First-principles data

* outdiffusion of atomic boron at the cobalt/silicon-terminated CoSi(100) surface, 1.3 B/nm², subsurface (≤ 2.15 Å deep) → surface, most stable site of each: RPBE + harmonic transition-state theory on rescaled rev-vdW-DF2 geometries and vibrations (remark: not checked against measurements; a host atom moved far off its site; metastable, as a structure with a displaced host atom lies lower) log₁₀ rate constant (s⁻¹) at 200 °C 9.7, log₁₀ rate constant (s⁻¹) at 300 °C 10.3, log₁₀ rate constant (s⁻¹) at 400 °C 10.7
* wurtzite GaN co-doped with Zn (4.17% of cation sites) and Ta (2.08% of cation sites), zero stress, single Ga$_{45}$Zn$_2$TaN$_{48}$ SQS, lowest-energy unconstrained switching path found, 48 f.u. reversed: LDA (remark: not checked against measurements) polarization reversal barrier 117.0 meV per formula unit
* gas-phase reaction SnMe3(NEtMe) → SnHMe3 + MeN=CHMe: PBE0-D3(BJ) imaginary frequency of the transition state (absolute value) 883 1/cm, C-H distance of the breaking bond at the TS 1.506 Å, Sn-N distance of the breaking bond at the TS 2.425 Å, forming Sn-H bond length in the transition state 1.966 Å
* an isolated pair of neutral Cl and Cs atoms, lowest electronic state found, relative to the separate atoms: scalar-relativistic Hartree-Fock (remark: not checked against measurements) potential energy of interaction with the atoms 0.25 Å apart 9650.2 eV, potential energy of interaction with the atoms 0.3 Å apart 6381.5 eV, potential energy of interaction with the atoms 0.35 Å apart 4303.3 eV, potential energy of interaction with the atoms 0.4 Å apart 3025.8 eV, potential energy of interaction with the atoms 0.45 Å apart 2208.8 eV, potential energy of interaction with the atoms 0.5 Å apart 1662.8 eV
* SrPdIn2 in Cmcm, r2SCAN structure, axes a < c < b: r2SCAN+SOC G/A (ballistic) across (111) 0.395 ×10¹⁵ S/m²
* Ni(CH3N(CH3)CH2CHN(CH3)CH3) adsorbed on Ni-terminated δ-Ni2Si(100) (axes b < a < c): rev-vdW-DF2 C–C bond length in the adsorbate 1.51 Å
* perovskite SrTiO3 with 1 In for Ti and 1 Ta for Ti in 4 formula units, lowest arrangement found, stress-free, space group P1, pseudocubic axes a ≤ b ≤ c: r2SCAN+rVV10 (remark: not checked against measurements; omits the quantum motion that keeps real SrTiO3 non-polar; includes local shifts around the defects) mean Ti polar displacement along the a axis 0.079 Å, average b-axis polar displacement of titanium atoms 0.079 Å, mean polar off-centring of titanium along the c axis 0.007 Å
* NH$_2$/H-terminated GaN(10$\bar{1}$0) (one NH$_2$ on each surface Ga, one H on each surface N), band of the bend of NH bonded to three Ga (12 modes per cell), supercell cross-section 1.0 nm²: rev-vdW-DF2 (remark: not checked against measurements) IR band intensity per simulation cell (electric field along the surface normal) 0.5 km/mol
* clean Si(111)-2×2 with adatoms, band of the umbrella of CH3 bonded to Si (one mode per cell) at the reacting site after the step SiH3CH3(g) → SiH2CH3* + H* (at an adatom and the nearest rest atom (bare Si and bare Si)), supercell cross-section 1.5 nm²: GGA-PBEsol (remark: not checked against measurements; the product may have lower forms) IR band intensity per simulation cell (electric field along the surface normal) 1.3 km/mol
* In$_2$O$_3$ in the amorphous state, In atom (bonded to 6 O; 3.89 Å from the defect) at interstitial H (charge -1; as a hydroxyl; nearest metals In at 2.9 Å, In at 2.9 Å, In at 2.9 Å, In at 3.0 Å and In at 3.0 Å): LAK on r2SCAN geometries (remark: such values missed their lab check, which had only other elements; a learned potential made the glass; it may ionize in a larger cell; metals trap two of the electrons, and in HSE06 such forms are almost never as stable as charge +1; includes a lasting rearrangement of the glass; the sign means little, as η is near 1) ¹¹⁵In quadrupole coupling C_Q (eQV_zz/h) -272 MHz
* LiNbO3-type LiTaO$_3$, Ru at the Li position: HSE zero-phonon line (ZPL) for electron capture at q = +3 3.01 eV, Franck–Condon relaxation energy on electron trapping by the +3 charge state 0.98 eV, avg. phonon energy (e⁻ capture at q = +3) 76 meV, HR factor S, lower limit (e⁻ capture, charge state +3) 12.8, classical activation energy for non-radiative electron capture by a centre of charge +3 1.04 eV, emission peak energy for radiative electron capture in charge state +3 2.03 eV
* indium zinc oxide (amorphous, 1 In per 3 Zn), O atom (bonded to 1 In and 3 Zn; 2.99 Å from the defect) at interstitial H (charge +1; as a hydroxyl; nearest metals Zn at 2.4 Å, Zn at 2.5 Å, Zn at 2.6 Å, In at 2.7 Å and Zn at 2.8 Å): LAK on r2SCAN geometries (remark: such values missed their lab check; a learned potential made the glass; includes a lasting rearrangement of the glass) C_Q(¹⁷O) -3.02 MHz
* gaseous SnCl(SMe2), name: chloro(dimethyl sulfide)tin: ωB97M-V//ωB97X-D3(BJ) (remark: not checked against measurements) electron affinity (adiabatic, anion in loosely held pieces) 0.91 eV
* Cu(111) with adsorbed Cu(CH$_3$): rev-vdW-DF2 net Bader charge of the adsorbate -0.02 e, ΔΦ (after minus before adsorption) at one adsorbate per 0.9 nm² 0.08 eV, maximum harmonic vibrational wavenumber of the adsorbate 3044 1/cm
* substitutionally doped TiO$_2$ (α-PbO$_2$ prototype, 8 formula units) with Be occupying 1 of the Ti sites and F occupying 2 of the O sites, lowest in energy of the arrangements tried, cell shape and volume relaxed: GGA-PBEsol (remark: the same calculation in r2SCAN+rVV10 missed its lab check; the α-PbO2-type cell is partly reconstructed; these methods wrongly put other TiO2 phases below rutile; the α-PbO2-type cell's phonons weren't tested) E − E$_{rutile}$ -19.2 meV per formula unit
* amorphous In-Ga-Zn oxide (In:Ga:Zn = 4:2:3), O atom (of a hydroxyl; neighbours Zn at 2.02 Å (which has 5 O), Zn at 2.03 Å (4 O), In at 2.45 Å (6 O); H at 0.973 Å; 0.97 Å from the defect) at interstitial H (charge +1; as a hydroxyl; nearest metals Zn at 2.4 Å, In at 2.5 Å, Zn at 2.5 Å, In at 2.6 Å and In at 2.6 Å): HSE06 ΔSCF on r2SCAN geometries (remark: a learned potential made the glass; without the cell's charged background, about 0.2 eV higher per unit of positive charge) O 1s binding energy relative to the average for oxygen in the defect-free film 1.54 eV